According to RPBE//rev-vdW-DF2, the Langmuir–Hinshelwood step cyclo[CH(O)CH2CH2CHCHCH2CH2CH](a) + O(a) → cyclo[C(O)CH2CH2CHCHCH2CH2CH](a) + OH(a) over Cu(111) has an activation energy relative to the separately adsorbed reactants of 1.09 eV.
At the RPBE//rev-vdW-DF2 level, the reaction of adsorbed Al(CH3)2 with adsorbed WOCl4 to form adsorbed Al(CH3)2Cl and WOCl3 on W(110) (remark: the saddle is only one stage's, and another may be higher; the barrier may be too low, as DFT didn't follow the whole path; DFT didn't follow the whole path) shows an activation energy relative to the separately adsorbed reactants of 0.47 eV.
At the r2SCAN+rVV10//rev-vdW-DF2 level, the surface step CH2CCHC(CH2)O* + O* → CH2C(O)CHCCH* + OH* on the (110) face of molybdenum (remark: the same calculation in rev-vdW-DF2 missed its lab check; a lower minimum lies just before the saddle) shows an activation energy relative to the separately adsorbed reactants of 1.18 eV.
According to rev-vdW-DF2, the surface step CHCCHC* + O* → CCHCC* + OH* on the (0001) face of cobalt (remark: this method missed its lab check) has an activation energy relative to the separately adsorbed reactants of 1.58 eV.
According to rev-vdW-DF2, the reaction Ru(CH2CHCH2)2* + O* → Ru(CH2CHCH2)(CH2CHCH)* + OH* on Ru(0001) (remark: this method missed its lab check; a lower path, on which other bonds change too, may exist; the barrier may be far too high, as the path may not begin at the reactant's lowest pose) has an activation energy relative to the separately adsorbed reactants of 1.65 eV.
According to r2SCAN+rVV10//rev-vdW-DF2, the reaction MoI4* + Si* → MoI3* + SiI* on Si-terminated hexagonal MoSi2(10-11) (remark: the same calculation in rev-vdW-DF2 missed its lab check; the surface itself rearranges; a lower path, on which other bonds change too, may exist) has an activation energy relative to the separately adsorbed reactants of 0.95 eV.
At the optB88-vdW//rev-vdW-DF2 level, the reaction Ni(dmap)* + H* → Ni* + Hdmap* on Si-terminated NiSi2(111) (Hdmap: 1-dimethylamino-2-propanol, dmap: 1-dimethylamino-2-propoxide) (remark: the same calculation in rev-vdW-DF2 missed its lab check; the saddle is only one stage's, and another may be higher; DFT didn't follow the whole path) shows an activation energy relative to the separately adsorbed reactants of 2.03 eV.
At the optB88-vdW//rev-vdW-DF2 level, the reaction HI* + O* → OH* + I* on Al-terminated γ-TiAl(110) (remark: the same calculation in rev-vdW-DF2 missed its lab check) shows an activation energy relative to the separately adsorbed reactants of 0.14 eV.
At the RPBE//rev-vdW-DF2 level, the reaction Mo(NH)F6* + H* → Mo(NH)F5* + HF* on Mo/N-terminated β-Mo2N(001) (remark: only an estimate, as no saddle converged) shows an activation energy relative to the separately adsorbed reactants of 0.86 eV.
According to optB88-vdW//rev-vdW-DF2, the reaction CoCl2* + SiI3* → CoCl* + SiClI3* on Co/Si-terminated CoSi(100) (remark: the same calculation in rev-vdW-DF2 missed its lab check; only an estimate, as no saddle converged; further bonds break past the saddle) has an activation energy relative to the separately adsorbed reactants of 0.61 eV.
At the optB88-vdW//rev-vdW-DF2 level, the reaction Ir(cod)* + O* → Ir(cyclo[CCH2CH2CHCHCH2CH2CH])* + OH* on Ir(111) (cod: 1,5-cyclooctadiene) (remark: the same calculation in rev-vdW-DF2 missed its lab check) shows an activation energy relative to the separately adsorbed reactants of 1.44 eV.
At the RPBE//rev-vdW-DF2 level, the reaction Rh(C2H4)2(acac)* + O* → Rh(C2H4)2* + CH3C(O)2CHC(CH3)O* on Rh(211) (acac: acetylacetonate) (remark: only an estimate, as no saddle converged) shows an activation energy relative to the separately adsorbed reactants of 1.07 eV.
At the r2SCAN+rVV10//rev-vdW-DF2 level, the elementary step Ti(C2H5)Cl3(ads) + H(ads) → TiCl3(ads) + C2H6(ads) on the Al-terminated (110) surface of Al3Ti (remark: the same calculation in rev-vdW-DF2 missed its lab check) shows an activation energy relative to the separately adsorbed reactants of 0.85 eV.
According to rev-vdW-DF2, *TaF5 + *AlI2 → *TaF4 + *AlFI2 on Al-terminated Al3Ta(110) (remark: this method missed its lab check) has an activation energy relative to the separately adsorbed reactants of 0.12 eV.
According to r2SCAN+rVV10//rev-vdW-DF2, *AlH(CH3)2 + *RuF5 → *AlH(CH3)2F + *RuF4 on Al-terminated RuAl(100) (remark: the same calculation in rev-vdW-DF2 missed its lab check) has an activation energy relative to the separately adsorbed reactants of 0.58 eV.
According to rev-vdW-DF2, Ta(NH)F3* + H* → Ta(NH)F2* + HF* on the N-terminated ε-TaN(10-11) surface (remark: this method missed its lab check; only an estimate, as no saddle converged; a reactant or product has no intact minimum) has an activation energy relative to the separately adsorbed reactants of 2.77 eV.